DFT results

| Compound | Space group | Functional | Remark | Result |
|---|---|---|---|---|
| NiCuGe3O8 | Cm | HSE06 | - | unit-cell parameter a 9.743 Å; unit cell dimension b 5.658 Å; lattice constant c 4.917 Å; density 5.825 g cm⁻³; average nearest-neighbor distance 1.882 Å; lattice parameter β (conventional cell) 100.0 degrees |
| HfWS2Se2 | R3m | MACE-MPA-0 (machine-learned potential) | doubtful: it includes the strain energy of another functional's geometry | ΔHf -0.91 eV/atom |